formula	space group	case	method	result
Bi4Te3Se3	R3m	interstitial Ga	r²SCAN+rVV10, against HSE06's band edges	deepest defect energy level (above the VBM or below the CBM, whichever is closer) 0.16 eV
Hf3ZrO	R-3	-	r2SCAN	modulus of rigidity (G) 79 GPa; E 200 GPa
SrGaAlTe₄	#23	-	r²SCAN+rVV10	magnetic moment 0.00 μB/atom
Ag₂Ti₄O₉	#12	-	r2SCAN	depth of the electron polaron state below the conduction band minimum 0.95 eV; self-trapping energy EST for electrons 0.26 eV
BaCuScS3	Cmcm	-	r2SCAN	bulk modulus 65 GPa
BiOS	#64	-	rev-vdW-DF2	mean atomic volume 18.4 Å³ per atom
La₄SiO₂	#63	-	r²SCAN+rVV10	crystal elongation from the Wulff construction 1.05; Wulff shape flatness 1.23; surface area fraction of the dominant form on the equilibrium crystal shape 22 %; area-averaged γ of the equilibrium crystal shape (ECS) 0.95 J m⁻²; formation energy at a particle size of 5 nm -1.827 eV/atom; equilibrium morphology sphericity 0.95
BaCu2Zn3	P6/mmm	(11-21) surface	the study of adsorption in HSE06+D4 (starting from r²SCAN+rVV10's structures)	adsorption energy ΔE_H calculated with HSE06+D4 -0.34 eV
MgTe	Fm-3m	(100) surface	r2SCAN	surface energy σ 0.28 J m⁻²
YAgSi	P-62m	-	r2SCAN	mean atomic volume 20.0 Å³ per atom
rhombohedral aluminium carbide (112̄0)	#166	-	band alignment in G0W0 (on r²SCAN's bands)	ionization energy (G0W0) 5.57 eV; electron affinity χ at the G_0W_0 level 3.16 eV
AgSbTe (100)	#12	-	learned potential, on a structure that it relaxed and DFT didn't	MLIP adsorption energy of H (MLIP-relaxed structure, no DFT relaxation) 1.29 eV